DFT results

## C4BiSbO6 in Cm
r²SCAN+D4 results
remark: doubtful: it includes the strain energy of another functional's geometry
mixing energy relative to C2BiO3 and C2SbO3 in the C2/m structure: 2.796 meV per atom